Within TPSS, tantalum digermanide (space group P6222) is found to have a density of states within about 0.4 eV of the Fermi level of 0.319 states/eV per atom.
Nb4BC (space group Fdd2) was studied in r2SCAN, where its density of states within about 0.4 eV of the Fermi level equals 0.593 states/eV per atom and its energy of mixing from Nb2C and Nb2B in the Pnnm structure equals -6.964 meV/atom.
Within PBEsol, C incorporated on the N sublattice (C_{N}) in Ti3GaN2 (space group P63/mmc) (site fraction 1/16) is found to have a density of states within about 0.4 eV of the Fermi level of 0.467 states/eV per atom.
Within r²SCAN+SOC, V5Al3 (space group C2/m) is found to have a density of states within about 0.4 eV of the Fermi level of 0.809 states/eV per atom.